{"compound": "amorphous InGaZnO4 of low density (4.75 g/cm³)", "system": "Zn atom (neighbours O at 1.89, 1.95 and 2.23 Å; nearest metal Zn at 2.74 Å; 4.93 Å from the defect) at an O vacancy holding one H (charge 0; as H on metal; the missing O was bonded to 1 In and 3 Zn; nearest metals Zn at 1.8 Å, Zn at 1.9 Å, In at 2.1 Å, Zn at 2.3 Å and Zn at 3.4 Å)", "method": "HSE06 on r2SCAN geometries", "remark": "a learned potential made the glass; this form is never the stable one in HSE06", "s-projected atomic spin population (PAW sphere) [electrons]": 0.044, "on-site p spin magnetisation within the PAW radius [electrons]": 0.043, "d-orbital spin population in the atom's PAW sphere [electrons]": 0.017}